Calculated properties

Na₂In₂GeS₆ (Cc), +1.5% [100] uniaxial strain
functional: GGA-PBE
total energy per atom referenced to zero strain: 0.321 meV/atom
stress along the uniaxial loading direction (positive for tension): 0.301 GPa